DFT results

1. BiV3O6 (space group P212121): r²SCAN+U+rVV10 D_calc 6.72 g/cm³, ΔE vs. competing phases 32 meV atom⁻¹
2. MoMnCo2 (space group Cmcm, #63), no spin: r2SCAN D_calc 9.76 g/cm³, cohesive energy 4.26 eV per atom, density of states at the Fermi level 0.668 per eV per atom